A nearest-neighbor Hᵢ–Hᵢ pair in rutile TiO₂ (charge 0, spin 1, about C1 symmetry, nucleus: Ti with 6 O at 1.98 to 2.04 Å, with the most spin) was studied in PBEsol on HSE06 geometries (remark: hardly checked against measurements for such a metal; much of the isotropic part may be the PAW potential's error; the orbital term is left out, and may be large), where its isotropic ⁴⁷Ti hyperfine coupling a equals 6.39 MHz. Within DD-PBE0 on HSE06 geometries, a nearest-neighbor V_{N}–Ti_{Si} pair in β-Si₃N₄ [P6₃/m, #176] (charge -3, spin 1, on the N site with 3 Si at a mean 1.74 Å, about Cs symmetry, nucleus: Ti with 3 N at 2.02 to 2.11 Å and 2 Si at 2.48 Å, part of the defect and with the most spin) (remark: transition-metal guests' couplings missed their lab check; the ground state is unsure; much of the isotropic part may be the PAW potential's error; the orbital term is left out, and may be large) is found to have an isotropic ⁴⁷Ti hyperfine coupling a of 14.8 MHz. Within r2SCAN on HSE06 geometries, Tiᵢ in monoclinic HfO₂ (charge +3, spin 1/2, about C1 symmetry, nucleus: Ti with 6 O at 1.89 to 2.67 Å and 2 Hf at 2.57 to 2.69 Å, part of the defect and with the most spin) (remark: transition-metal guests' couplings missed their lab check; much of the isotropic part may be the PAW potential's error; the orbital term is left out, and may be large; in a test radical the isotropic part was over 25% off the all-electron value) is found to have an isotropic ⁴⁷Ti hyperfine coupling a of -2.36 MHz. Within HSE06, Cu_{Ti} in tetragonal SrTiO₃ [I4/mcm, #140] (charge -2, spin 1/2, about C1 symmetry, nucleus: Ti with 6 O at 1.80 to 2.06 Å, 3.86 Å from the atom with the most spin) (remark: hardly checked against measurements for such a metal; some of the distortion may be the host's own) is found to have an isotropic ⁴⁷Ti hyperfine coupling a of -2.99 MHz and an axial ⁴⁷Ti hyperfine coupling b (A∥ = a + 2b) of -0.34 MHz. Within r2SCAN on HSE06 geometries, Ti_{Sn} in rutile SnO₂ [P4₂/mnm, #136] (charge +1, spin 1/2, about C2v symmetry, nucleus: Ti with 6 O at 1.85 to 2.21 Å, part of the defect, 2.21 Å from the atom with the most spin) (remark: transition-metal guests' couplings missed their lab check; in a test radical the isotropic part was over 25% off the all-electron value) is found to have an isotropic ⁴⁷Ti hyperfine coupling a of 2.96 MHz and an axial ⁴⁷Ti hyperfine coupling b (A∥ = a + 2b) of -0.15 MHz.